With DFT (r2SCAN), we obtain for Au2Ag6Pd (#12) a plasma frequency of 7.54 eV, a rms Fermi velocity of 12.1 ×10⁵ m/s, a resistivity times mean free path of 10.6 ×10⁻¹⁶ Ω m², a lowest plasma frequency of 7.35 eV, a highest plasma frequency of 7.68 eV and a resistivity times mean free path along best axis of 10.3 ×10⁻¹⁶ Ω m². With DFT (r2SCAN), we obtain for ordered Hf0.5Zr0.5N (#194) a reflectance (450 nm) of 58 %, a reflectance (550 nm) of 66 %, a reflectance (633 nm) of 67 % and a reflectance (650 nm) of 66 %. Calculations on CuRh2MgY4 (#123) with DFT (r2SCAN) yield an interband ε2 (0.5 eV) of 75, an interband ε2 (0.75 eV) of 34, an interband ε2 (1 eV) of 21, an interband ε2 (1.25 eV) of 11, an interband ε2 (1.5 eV) of 10 and an interband ε2 (2 eV) of 7.9. Calculations on Gd3Pt (Pnma) with DFT (r2SCAN) yield a states at Fermi level with spin-orbit coupling of 0.89 per eV per atom. With DFT (r2SCAN), we obtain for TiSn3O8 (Immm) an electron effective mass of 1.40 m_e. With DFT (r2SCAN), we obtain for Cs2Rb3TlF6 (C2/m) a computed least direct gap with spin-orbit coupling of 4.46 eV. Calculations on RuO3 (#182) with DFT (r2SCAN) yield an electrons per atom (filled shells, Ru 4d) of 5.5, a band centre from the Fermi level (filled shells, Ru 4d) of -4.90 eV, an electrons per atom (filled shells, O 2p) of 4.6 and a band centre from the Fermi level (filled shells, O 2p) of -3.84 eV. Calculations on Mo3YLiO8 (#156) with r2SCAN+U yield a log moment slope with log volume of 0.87 and a hydrostatic bulk modulus of 121 GPa.